Simulation summary

formula  system  functional  remark  result
isolated slab with 6 metal-atom layers built from bulk ferroelectric Pca21 HfO₂ in the (100) orientation  uncapped slab with 1×2 periodicity, polar axis ∥ c  r2SCAN+rVV10  not checked against measurements  mean effective coordination number CN_eff for cation plane 1 from the top surface and its counterpart from the bottom surface 4.9; mean effective coordination number CN_eff for cation plane 2 from the top surface and its counterpart from the bottom surface 6.2; mean effective coordination number CN_eff for cation plane 3 from the top surface and its counterpart from the bottom surface 6.6
a free-standing (010) film of 6 cation layers cut from monoclinic (P21/c) Hf0.5Zr0.5O2  Hf and Zr in alternate planes, with 1 × (O replaced by 2 Cl) on each face per 27 Å² cell  r2SCAN+rVV10  not checked against measurements  effective coordination number in cation layer 1, counted from the surface with the higher vacuum level 6.0; effective coordination number in cation layer 2, counted from the surface with the higher vacuum level 6.7; effective coordination number in cation layer 3, counted from the surface with the higher vacuum level 6.8; effective coordination number in cation layer 4, counted from the surface with the higher vacuum level 6.7; effective coordination number in cation layer 5, counted from the surface with the higher vacuum level 6.7; effective coordination number in cation layer 6, counted from the surface with the higher vacuum level 5.4
slab model of the tetragonal ZrO₂ (110) surface (P42/nmc, free-standing, 6 cation layers)  indices based on a 3.6 × 3.6 × 5.2 Å unit cell, bare surfaces  r2SCAN+rVV10  not checked against measurements; it may have no barrier to the lower form; only metastable  mean effective coordination number CN_eff for cation plane 1 from the top surface and its counterpart from the bottom surface 4.9; mean effective coordination number CN_eff for cation plane 2 from the top surface and its counterpart from the bottom surface 6.3; mean effective coordination number CN_eff for cation plane 3 from the top surface and its counterpart from the bottom surface 6.5